Ba2RuSnO6 (P4/mmm) (-1% biaxial strain in the (001) plane) was studied in MACE-MPA-0 (machine-learned potential), where its volume equals 13.9 Å³/atom.
Within r2SCAN, cubic Ag2O (Pn-3m) (remark: doubtful: the gap is so narrow that the bands may be inverted) is found to have a mean electron mass of 0.52 m_e. In experiments on it, the electron mass is 0.7 m_e.
Within PBE+D3(BJ), monoclinic tantalum hafnium selenide (TaHfSe₄) (P2/m) ([010]–[001] shear strain: +0.75%) is found to have a density of states within about 0.2 eV of the Fermi level of 0.352 states/eV per atom, an energy relative to the unstrained cell of 0.188 meV/atom and a shear stress of 0.405 GPa.
trigonal ordered WS₀.₂₅Se₁.₇₅ (P3m1) (uniaxial strain ε = +2.4% along [11̄00]) was studied in HSE06@PBE, where its calculated smallest direct gap equals 1.432 eV.
Within PBEsol, tetragonal hafnium zirconium titanium oxide (HfZr₂TiO₈) (P4̄m2) is found to have a volume of 10.7 Å³/atom.
orthorhombic ordered SnS₀.₅Se₀.₅ (Pmn2₁) was studied in rVV10 (remark: without LO-TO splitting), where its top optical phonon equals 240 cm-1.
cubic TaWCo₄ intermetallic (F4̄3m) was studied in PBE, where its net moment equals 0.10 μB/atom.
Within rev-vdW-DF2, SnMo2Te6 (P-3m1) (remark: doubtful: the average over energy may be far from the value at the Fermi level itself, and can even change the other way) is found to have a density of states within about 0.2 eV of the Fermi level of 0.619 states/eV per atom.
orthorhombic ordered Ge₀.₅Sn₀.₅O (Pma2) was studied in PBEsol, where its calculated band gap equals 1.73 eV.
Within SCAN, hexagonal lanthanum dialuminide (P6/mmm) (remark: doubtful: it includes the strain energy of another functional's geometry) is found to have an energy of formation of -0.52 eV/atom. In experiments on LaAl2 (Fd-3m), the formation enthalpy is -150.7 kJ/mol.
Within PW91, cubic NbW intermetallic (Pm3̄m) is found to have a density of states within about 0.2 eV of the Fermi level of 0.570 states/eV per atom and a mean Fermi velocity of 8.438 10⁵ m/s.
t-zirconia was studied in PBE, where its energy of formation equals -3.42 eV/atom. When ZrO2 (monoclinic, P21/c) is measured, the formation enthalpy is -261.5 kcal/mol, or -3.78 eV/atom (298 K).
Within HSE06, trigonal Sc₃C₂Cl (P3̄m1) is found to have a calculated band gap of 1.28 eV.
cubic NiFe intermetallic (Pm3̄m) was studied in PBEsol, where its density equals 8.535 g/cm³, its mean distance to the nearest neighbour equals 2.437 Å, its lattice constant a equals 2.814 Å and its shortest distance from Ni to another atom equals 2.437 Å. Measurements on NiFe (tetrataenite, P4/mmm) find a density of 8.275 g/cm³ (calculated from cell).
hexagonal Mg₂PBr (P6̄m2) ([11̄00]–[112̄0] shear strain: +3%) was studied in GLLB-SC, where its mean electron mass equals 0.33 m_e.
Within PBEsol, trigonal tantalum vanadium carbide (TaVC) (P3m1) is found to have an energy of formation of -0.54 eV/atom.